Simulation summary

At the DFT-LDA level, CaNiPb (P4/nmm) shows a formation enthalpy of -0.36 eV/atom.
At the GGA-PBEsol level, AlGaPt4Sc6 (C2/m) shows a formation enthalpy of -1.03 eV/atom.
According to r2SCAN+D4, Cd4Hg2S3Se3 (P3m1) has a hole effective mass (harmonic mean over directions) of 0.164 m0.
According to GW (G0W0 from r2SCAN), AuRbS (Cmcm) (at the lattice parameters of KAuS) has a theoretical band gap E_g of 3.21 eV.